F-precovered Ru(0001) (11.8 F per nm²) with adsorbed HCOOH, slab cell with a surface area of 1.02 nm² / r2SCAN+rVV10//rev-vdW-DF2 (remark: the same calculation in rev-vdW-DF2 missed its lab check on clean surfaces) / adsorption energy E_ads (negative = bound): -1.48 eV / adsorption energy penalty vs. the clean surface (positive = weaker binding): -0.46 eV
Ir(acac)(CO)2 adsorbed on Ir(211) precovered with 7.7 CO per nm², 1.82 nm² cell, acac: acetylacetonate / RPBE//rev-vdW-DF2 (remark: the same calculation in rev-vdW-DF2 missed its lab check on clean surfaces; an adsorbed state may be short-lived; it may split as it lands) / adsorption energy E_ads (negative = bound): 1.91 eV / adsorption energy penalty vs. the clean surface (positive = weaker binding): 3.88 eV
CoH(PF3)4 on CoSi2(111) with Si termination and an I precoverage of 4.7 per nm², slab cell with a surface area of 1.49 nm² / r2SCAN+rVV10//rev-vdW-DF2 (remark: the same calculation in rev-vdW-DF2 missed its lab check on clean surfaces) / adsorption energy E_ads (negative = bound): -0.57 eV / adsorption energy penalty vs. the clean surface (positive = weaker binding): 0.04 eV
Ni(PF3)4 adsorbed on Al-terminated NiAl(100) / r2SCAN+rVV10//rev-vdW-DF2 (remark: the same calculation in rev-vdW-DF2 missed its lab check; some starts fell apart, so it may be short-lived) / adsorption energy E_ads (negative = bound): -0.49 eV / formation energy referenced to solid Ni and gas-phase HF, PH3 and H2: -8.71 eV
Rh(hfac)(CO)2 adsorbed on Rh(211) precovered with 5.6 CO per nm², 1.78 nm² cell, hfac: hexafluoroacetylacetonate / rev-vdW-DF2 (remark: this method missed its lab check on clean surfaces) / adsorption energy E_ads (negative = bound): -2.48 eV
Mo(C6H6)2 adsorbed on Mo(321) precovered with 10.8 NH per nm², 1.67 nm² cell / optB88-vdW//rev-vdW-DF2 (remark: the same calculation in rev-vdW-DF2 missed its lab check on clean surfaces; an adsorbed state may be short-lived; it may split as it lands) / adsorption energy E_ads (negative = bound): -0.75 eV
MoI4 adsorbed on the Si-terminated (112) surface of tetragonal MoSi2 precovered with Si at 16.9 nm⁻², slab cell with a surface area of 1.24 nm² / RPBE//rev-vdW-DF2 (remark: the same calculation in rev-vdW-DF2 missed its lab check on clean surfaces; the surface itself rearranges; the layer rearranges into a lower form than its reference; the layer has a lower arrangement that the search missed) / adsorption energy E_ads (negative = bound): -1.37 eV
MoCl4 on Mo3Si(110) with Si termination and an I precoverage of 5.9 per nm², slab cell with a surface area of 1.35 nm² / RPBE//rev-vdW-DF2 (remark: the same calculation in rev-vdW-DF2 missed its lab check on clean surfaces) / adsorption energy E_ads (negative = bound): 0.41 eV